[DFT-r2SCAN] Al4NP2As (Pmm2, no. 25), uniaxial [001] strain of -0.5%: longest distance from As to its first shell of neighbours = 2.394 Å